Computed values

LiNa3S4 [P-3m1], -1.2% biaxial strain parallel to (0001) by vdW-DF-cx => electron effective mass 0.59 electron masses
O10SbTa3 [Pmm2] by r²SCAN+D3(BJ) => electron effective mass 0.58 electron masses
Ga8Se7Te [P3m1] by PBEsol+D3 => electron effective mass 0.09 electron masses
SSeSi [P3m1], lattice parameters set to GeSSe values by optB88-vdW => electron effective mass 0.37 electron masses
NiPtSn2Zr2 [R3m], ε = +3% along [1-100], all other strain components zero by DFT-PBE (remark: doubtful) => electron effective mass 0.89 electron masses
zircon LuO4V, ε = +4.5% along [001], all other strain components zero by DFT-r2SCAN => electron effective mass 1.22 electron masses
AlGa2O6Sc [R3] by DFT-PBEsol => electron effective mass 0.36 electron masses
BaO6PbZr2 [Pmm2], uniaxial strain ε = +1.6% along [001] by DFT-PBEsol => electron effective mass 0.68 electron masses
AuN3Si2 [Cmc21], -1.2% biaxial strain parallel to (100) by DFT-r2SCAN => electron effective mass 1.49 electron masses
alpha-Sr3P2O8 [R-3m], +1% uniaxial strain along [11-20] by DFT-r2SCAN => electron effective mass 0.45 electron masses
Ga4InN6Y [Cm] by DFT-PBEsol => electron effective mass 0.14 electron masses
C6Si5Sn [C2], at 15 GPa by GFN1-xTB (tight binding) (remark: doubtful) => electron effective mass 0.42 electron masses